DFT results

r²SCAN+rVV10 run on Y4MgTe5 in I4/m finished: ε2^inter(0.5 eV) = 53, ε2^inter(0.75 eV) = 24, ε2^inter(1 eV) = 13, ε2^inter(1.25 eV) = 6.5, ε2^inter(1.5 eV) = 5.5, ε2^inter(2 eV) = 2.8